hcp strontium (space group No. 194) by PBEsol (remark: doubtful) => CTE ∥ c at 300 K 22.50 10⁻⁶/K; vs lab value: Sr (Fm-3m): linear thermal expansion coefficient 22 10⁻⁶/K